DFT results

* PdNi₅GeSi₅ (Pmm2): MACE-MPA-0 (machine-learned potential) (remark: doubtful) elastic stiffness c44 80.56 GPa, Hill-averaged Poisson ratio 0.338
* Ir₂PtNiSi₄ (Pm): PW91 computed VBM–CBM gap 0.0 eV
* Hf2Ti3N5 (R-3m), +1% uniaxial strain along [11-20]: MACE-MPA-0 (machine-learned potential) cell volume per atom 11 Å3/atom
* InGa2AlSb4 (Pmm2), at 6 GPa: r²SCAN (remark: without LO-TO splitting) highest optical phonon frequency at Γ 357 cm⁻¹
* La₂TiCoO₆ (Fm-3m): r²SCAN lattice parameter a 7.823 angstrom, calculated density 6.668 g/cm³, mean nearest-neighbour (NN) spacing 2.100 angstrom, shortest Co nearest-neighbour distance 1.985 angstrom, first-shell Co bond distance (max.) 1.985 angstrom
* InAl₂GaO₆ (R3): GGA-PBE me* 0.30 m0
* Ga₄PAsSb₂ (Cm): PW91 cell volume per atom 26 Å3/atom
* wurtzite indium antimonide, +2% biaxial strain in the (10-10) plane: AM05 E(ε) − E(0) 6.267 meV/atom, direction-averaged in-plane stress σip (positive for tension) 1.519 GPa
* Zn₂SeTe (R3m), +1.5% biaxial strain in the (0001) plane, other dimensions held: HSE06@PBE computed lowest direct bandgap 1.359 eV; vs measured: unstrained ZnSe0.5Te0.5 (alloy, F-43m): band gap 2.3 eV
* HfPdSi (Pnma): PET-MAD-S 1.6+D3(BJ) (machine-learned potential) (remark: without LO-TO splitting) highest optical phonon frequency at Γ 371 cm⁻¹
* Zn₂SSe (P3m1): GGA-PBE cell volume per atom 22 Å3/atom
* gallium selenide (GaSe) (P6₃/mmc), on the lattice of GaTe: HSE06 computed lowest direct bandgap 0.642 eV; vs measured: unstrained GaSe (phase not stated): smallest direct gap 2.02 eV (single crystal, 298 K)